First-principles data

We ran DFT (LDA) on a neutral Au interstitial (Au_i) in Au5Ag4Zn4 intermetallic [P-1, #2] (26-atom cell, chemical potentials of the pure elements) (remark: doubtful: it includes the strain energy of another functional's geometry) and found that its defect formation energy is 0.40 eV.